According to r2SCAN on r2SCAN+rVV10 geometries, a free-standing HfO2 slab (parent phase: polar orthorhombic Pca21, orientation: (100), cation layers: 6) (top and bottom surfaces each with 1 adsorbed NH3 per 25 Å² cell, polar direction c) (remark: not checked against measurements; sensitive to the arrangement of H) has a magnitude of the difference between its faces' vacuum levels of 1.22 eV.

According to LDA on r2SCAN+rVV10 geometries, a free-standing ZrO2 slab (parent phase: polar orthorhombic Pca21, orientation: (110), cation layers: 8) (top and bottom surfaces each with 3 adsorbed HF per 37 Å² cell, polar direction c) (remark: not checked against measurements; sensitive to the arrangement of H) has a magnitude of the difference between its faces' vacuum levels of 0.01 eV.